monoclinic Sr2PbSnS4 (P2/m, #10)
functional: r2SCAN+rVV10
formation energy from the elements: -1.49 eV atom⁻¹

tetragonal EuPd2Sn2 (P4/nmm, #129)
functional: r²SCAN
formation energy from the elements: -0.76 eV atom⁻¹